According to r2SCAN+U, the silver cobalt fluoride Ag5Co2F12 (space group C2/m, no. 12) has a maximum local spin magnetic moment μ_spin within a sphere of 3.02 μ_B.
At the DFT-r2SCAN level, the cesium rubidium ruthenium oxide Cs3RbRu2O8 (space group P-3m1, no. 164) shows a maximum local spin magnetic moment μ_spin within a sphere of 0.79 μ_B.
At the DFT-r2SCAN level, SrMnAsF (space group P4/nmm, no. 129) shows a maximum local spin magnetic moment μ_spin within a sphere of 3.93 μ_B.
According to DFT-r2SCAN, SrAgP2O7 (space group P21/c) has a maximum local spin magnetic moment μ_spin within a sphere of 0.49 μ_B, an average spin splitting in the highest 1 eV of occupied states of 0.007 eV and an avg. spin splitting (CBM to CBM + 1 eV) of 0.003 eV.
According to DFT-r2SCAN, the potassium uranium nitride K2U3N6 (space group C2/m, no. 12) has a maximum local spin magnetic moment μ_spin within a sphere of 0.90 μ_B.
According to DFT-r2SCAN, MgNiPd2 intermetallic (space group P4/mmm, no. 123) has a maximum local spin magnetic moment μ_spin within a sphere of 0.85 μ_B.
According to DFT-r2SCAN, Ag2FeGeS4 (space group I-42m, no. 121) has a maximum local spin magnetic moment μ_spin within a sphere of 3.26 μ_B.
According to DFT-r2SCAN, the potassium nickel zirconium sulfide K2Ni2ZrS4 (space group P-1, no. 2) has a maximum local spin magnetic moment μ_spin within a sphere of 0.82 μ_B.